DFT results

DFT-PBEsol gives MgY2ScP (P4/mmm, No. 123) a DOS within ~0.2 eV of EF of 1.155 states/eV per atom, a Hill-averaged shear modulus GH of 38.39 GPa, an E_VRH of 95.27 GPa, an elastic tensor component C11 of 150.6 GPa, an elastic tensor component C12 of 10.98 GPa and an elastic tensor component C13 of 20.72 GPa. DFT-HSE06 gives TiAu2Cu (P4mm) a DOS within ~0.2 eV of EF of 0.345 states/eV per atom, a spin polarization near EF of 4.39 % and a largest single-site spin moment (m_max) of 0.943 μB.